Simulation summary

ScZrCoSi2 (C2/m), neutral Zr vacancy, 30-atom cell, from the pure elements | DFT (r2SCAN) | defect formation energy: 4.1 eV
CaNiCuSi₂ (No. 119), neutral nitrogen at an interstitial site, 25-atom cell, from the pure elements | MS-B86bl (remark: doubtful: it includes the strain energy of another functional's geometry) | defect formation energy: -0.5 eV